Computed values

We ran r²SCAN on PdPt$_{7}$Bi$_{2}$As$_{2}$ in I4/mmm and found that its colour CIELAB (L*) is 83, its colour CIELAB (a*) is 0.00, its colour CIELAB (b*) is 4 and its colour CIELAB (C*) is 4.
We ran r²SCAN on rock-salt InAs in Fm-3m and found that its colour CIELAB (L*) is 81, its colour CIELAB (a*) is -2, its colour CIELAB (b*) is -7 and its colour CIELAB (C*) is 8.
We ran r²SCAN on La3PdAg2In3 in P-62m and found that its colour CIELAB (L*) is 79, its colour CIELAB (a*) is -1, its colour CIELAB (b*) is 4 and its colour CIELAB (C*) is 5.
We ran r²SCAN on SrScMg$_{2}$ in P4/mmm and found that its colour CIELAB (L*) is 76, its colour CIELAB (a*) is -1, its colour CIELAB (b*) is -3 and its colour CIELAB (C*) is 3.
When Lu$_{2}$Zn$_{17}$ in R$\bar{3}$m is calculated with r²SCAN, the colour CIELAB (L*) is 82, the colour CIELAB (a*) is 1, the colour CIELAB (b*) is -6 and the colour CIELAB (C*) is 6.
When Pd$_{5}$In$_{2}$Al in Pbam is calculated with r²SCAN, the colour CIELAB (L*) is 80, the colour CIELAB (a*) is 3, the colour CIELAB (b*) is 7 and the colour CIELAB (C*) is 7.
When Y$_{5}$Au$_{2}$Si$_{2}$ in Cmce is calculated with r²SCAN, the colour CIELAB (L*) is 74, the colour CIELAB (a*) is 2, the colour CIELAB (b*) is 3 and the colour CIELAB (C*) is 3.
We ran r²SCAN on Ta$_{3}$GaSi in Cmmm and found that its colour CIELAB (L*) is 76, its colour CIELAB (a*) is -1, its colour CIELAB (b*) is 4 and its colour CIELAB (C*) is 4.
We ran r²SCAN on Pd3Pt3Ge2 in Pmmm and found that its colour CIELAB (L*) is 84, its colour CIELAB (a*) is 0.00, its colour CIELAB (b*) is -1 and its colour CIELAB (C*) is 1.
When Fe$_{2}$RhCu in I4/mmm is calculated with r²SCAN, the colour CIELAB (L*) is 81, the colour CIELAB (a*) is 2, the colour CIELAB (b*) is 2 and the colour CIELAB (C*) is 3.
We ran r²SCAN on La$_{2}$Pd$_{2}$Pt$_{6}$P in Amm2 and found that its colour CIELAB (L*) is 80, its colour CIELAB (a*) is 1, its colour CIELAB (b*) is 4 and its colour CIELAB (C*) is 4.
We ran r²SCAN on SrPt$_{2}$Zn$_{9}$ in I4$_{1}$/amd and found that its colour CIELAB (L*) is 83, its colour CIELAB (a*) is 2, its colour CIELAB (b*) is 6 and its colour CIELAB (C*) is 7.
We ran r²SCAN on SrMg4In in Pmma and found that its colour CIELAB (L*) is 89, its colour CIELAB (a*) is 0.00, its colour CIELAB (b*) is -3 and its colour CIELAB (C*) is 3.
When AgTa$_{2}$Te$_{4}$ in Pm is calculated with r2SCAN+rVV10, the colour CIELAB (L*) is 66, the colour CIELAB (a*) is 4, the colour CIELAB (b*) is -2 and the colour CIELAB (C*) is 5.
We ran r²SCAN on Y$_{2}$Co$_{2}$IrB$_{6}$ in Cmmm and found that its colour CIELAB (L*) is 79, its colour CIELAB (a*) is -2, its colour CIELAB (b*) is 2 and its colour CIELAB (C*) is 3.
We ran r²SCAN on MgPd5Zn6 in Immm and found that its colour CIELAB (L*) is 82, its colour CIELAB (a*) is 6, its colour CIELAB (b*) is 18 and its colour CIELAB (C*) is 19.
When Y$_{2}$Ni$_{3}$PdSi$_{4}$ in P$\bar{4}$m2 is calculated with r²SCAN, the colour CIELAB (L*) is 74, the colour CIELAB (a*) is 4, the colour CIELAB (b*) is 3 and the colour CIELAB (C*) is 5.
We ran r2SCAN+rVV10 on FrKTe$_{4}$ in P4/mmm and found that its colour CIELAB (L*) is 86, its colour CIELAB (a*) is 0.00, its colour CIELAB (b*) is 0.00 and its colour CIELAB (C*) is 0.00.
When Ni$_{4}$Si in I4/m is calculated with r²SCAN, the colour CIELAB (L*) is 82, the colour CIELAB (a*) is 2, the colour CIELAB (b*) is 4 and the colour CIELAB (C*) is 5.
When BaPt4Sn12 in Im-3 is calculated with r²SCAN, the colour CIELAB (L*) is 79, the colour CIELAB (a*) is -3, the colour CIELAB (b*) is -2 and the colour CIELAB (C*) is 4.
We ran r²SCAN on HfNiRhZn in I$\bar{4}$m2 and found that its colour CIELAB (L*) is 75, its colour CIELAB (a*) is 3, its colour CIELAB (b*) is 3 and its colour CIELAB (C*) is 4.
When Sr$_{2}$Ag$_{4}$ZnGa$_{3}$ in P$\bar{4}$m2 is calculated with r²SCAN, the colour CIELAB (L*) is 89, the colour CIELAB (a*) is -1, the colour CIELAB (b*) is 4 and the colour CIELAB (C*) is 4.
When RhPt2 in Cmcm is calculated with r²SCAN, the colour CIELAB (L*) is 90, the colour CIELAB (a*) is 0.00, the colour CIELAB (b*) is 2 and the colour CIELAB (C*) is 2.
We ran r²SCAN on LaPdAu$_{2}$ in Cmcm and found that its colour CIELAB (L*) is 75, its colour CIELAB (a*) is 2, its colour CIELAB (b*) is 1 and its colour CIELAB (C*) is 2.